{"formula": "LaFCl₂", "sg": "No. 194", "xc": "PBEsol+D3(BJ)", "remark": "doubtful: it relaxed to a cell whose proportions differ from the given one's by over 8%", "formation energy [eV per atom]": -3.35}
{"formula": "HfSnPt₂S₈", "sg": "No. 10", "case": "-2% biaxial strain parallel to (001)", "xc": "HSE06", "theoretical smallest direct gap [eV]": 1.837}
{"formula": "ordered Hf₀.₅Zr₀.₅Se₁.₇₅Te₀.₂₅", "sg": "No. 6", "case": "uniaxial strain ε = -1.5% along [100]", "xc": "r2SCAN+D3(BJ)", "energy relative to the unstrained cell [meV/atom]": 2.072, "uniaxial stress, positive in tension [GPa]": -1.649}
{"formula": "Ir7Sn", "sg": "Fm-3m", "case": "+2.4% uniaxial strain along [110], other dimensions held", "xc": "PET-MAD-S 1.6 (machine-learned potential)", "energy relative to the unstrained cell [meV/atom]": 12.38, "uniaxial stress, positive in tension [GPa]": 10.71}
{"formula": "CuTi₂Sb₃", "sg": "No. 115", "xc": "LAK", "theoretical band gap [eV]": 0.00}
{"formula": "MgPd4Zn2Ga", "sg": "Cmmm", "xc": "PBEsol", "remark": "doubtful: it relaxed to a cell whose proportions differ from the given one's by over 8%", "density of states within about 0.4 eV of the Fermi level [states/eV per atom]": 0.302, "energy relative to the P4/mmm order [meV/atom]": -0.328}
{"formula": "Ta4Au", "sg": "Fmmm", "case": "+1.6% biaxial strain in the (001) plane, other dimensions held", "xc": "PBEsol", "density of states within about 0.2 eV of the Fermi level [states/eV per atom]": 0.977, "energy relative to the unstrained cell [meV/atom]": 10.76, "mean in-plane stress, positive in tension [GPa]": 6.240}
{"formula": "Zr₂VAl₃", "sg": "No. 166", "case": "ferromagnetic (0001) planes stacked antiferromagnetically", "xc": "LDA", "remark": "doubtful: it includes the strain energy of another functional's geometry", "energy relative to the ferromagnetic start [meV per V atom]": -22.17}
{"formula": "CrPt₆Al", "sg": "No. 123", "xc": "MACE-MPA-0 (machine-learned potential)", "formation energy [eV per atom]": -0.47}
{"formula": "ZrTa2SiC4", "sg": "P3m1", "xc": "r2SCAN", "volume [Å³ per atom]": 13.6}
{"formula": "ordered W₀.₅Mo₀.₅PAs", "sg": "No. 8", "case": "+1.5% biaxial strain parallel to (010)", "xc": "r2SCAN", "volume [Å³ per atom]": 16.2}
{"formula": "TiFe₂In", "sg": "No. 123", "case": "uudd state", "xc": "PBEsol", "density of states within about 0.4 eV of the Fermi level [states/eV per atom]": 1.110, "largest spin moment on one atom [μB]": 0.511, "energy relative to the parallel start [meV per Fe atom]": 7.766}
{"formula": "Pd₈SbP₂", "sg": "No. 12", "case": "+1.5% (100) biaxial strain, out-of-plane dimension fixed", "xc": "r2SCAN", "density of states within about 0.4 eV of the Fermi level [states/eV per atom]": 0.390, "energy relative to the unstrained cell [meV/atom]": 7.820, "mean in-plane stress, positive in tension [GPa]": 5.151}
{"formula": "ZnIn₄P₄Se", "sg": "No. 160", "xc": "PBEsol", "hole mass (harmonic mean over directions) [m_e]": 0.143}
{"formula": "L12 Au₃Cu", "xc": "r2SCAN", "mean Fermi velocity [10⁵ m/s]": 8.970}
{"formula": "SrCuSn", "sg": "No. 194", "xc": "r2SCAN", "lattice constant a [Å]": 4.428, "lattice constant c [Å]": 9.626, "density [g/cm³]": 5.482, "mean distance to the nearest neighbour [Å]": 2.875}
{"formula": "CaSn₂Te₃", "sg": "No. 164", "case": "+2% (0001) biaxial strain, out-of-plane dimension fixed", "xc": "HSE06", "electron effective mass [electron masses]": 0.18}
{"formula": "Sc₂GeTe₄", "sg": "No. 227", "xc": "SevenNet-0 (machine-learned potential)", "bulk modulus [GPa]": 37}
{"formula": "MnAu14Sn", "sg": "P4/mmm", "xc": "r2SCAN", "volume [Å³ per atom]": 17.8}
{"formula": "SrZnO2", "sg": "R-3m", "case": "+1% biaxial strain in the (10-10) plane", "xc": "r2SCAN", "electron effective mass [electron masses]": 0.53}
{"formula": "TaMoNiAl₉", "sg": "No. 146", "case": "at 10 GPa", "xc": "r2SCAN", "density of states within about 0.4 eV of the Fermi level [states/eV per atom]": 0.411}
{"formula": "CoInRu4", "sg": "Pm", "xc": "PBEsol", "magnetic moment [μB per atom]": 0.08}
{"formula": "NbMoSe₄", "sg": "No. 38", "xc": "HSE06+D3(BJ)", "remark": "doubtful: it includes the strain energy of another functional's geometry", "energy relative to the Pmmn order [meV/atom]": 3.029}
{"formula": "N-niobia", "case": "+3% biaxial strain parallel to (100)", "xc": "r2SCAN+rVV10", "hole mass (harmonic mean over directions) [m_e]": 8.810, "energy relative to the unstrained cell [meV/atom]": 20.18, "mean in-plane stress, positive in tension [GPa]": 7.617}
{"formula": "TiV3Co4Si4", "sg": "Pm", "xc": "PET-OMat-S (machine-learned potential)", "lowest optical phonon at the zone centre (negative if imaginary) [cm⁻¹]": 140.3}
{"formula": "C₄H₅N₃Se", "sg": "No. 2", "xc": "HISS", "theoretical smallest direct gap [eV]": 5.117}
{"formula": "C₂₀H₁₈", "sg": "No. 5", "case": "+3.6% biaxial strain parallel to (001)", "xc": "rVV10", "theoretical band gap [eV]": 2.83}
{"formula": "CsBaAs", "sg": "No. 189", "xc": "r2SCAN", "volume [Å³ per atom]": 40.0}
{"formula": "MnGaGe", "sg": "No. 129", "case": "+1.2% biaxial strain parallel to (001)", "xc": "rSCAN", "magnetic moment [μB per atom]": 0.94, "lab value": "unstrained MnGaGe (Cu2Sb type, P4/nmm): saturation moment per atom 0.553 μB"}
{"formula": "ordered Hf₀.₂₅Ti₀.₇₅Si₀.₅Ge₀.₅", "sg": "No. 6", "case": "under uniaxial strain of +1.5% in the [001] direction, other dimensions fixed", "xc": "r2SCAN", "density of states within about 0.2 eV of the Fermi level [states/eV per atom]": 0.298, "energy relative to the unstrained cell [meV/atom]": 2.275, "uniaxial stress, positive in tension [GPa]": 3.179}
{"formula": "MnB4", "sg": "Immm", "xc": "optB88-vdW", "formation energy [eV per atom]": -0.27}
{"formula": "cerium fluorosulfide (CeSF)", "sg": "No. 129", "xc": "PBEsol", "density of states within about 0.2 eV of the Fermi level [states/eV per atom]": 2.317, "spin polarisation near the Fermi level [%]": 95.61, "largest spin moment on one atom [μB]": 0.867}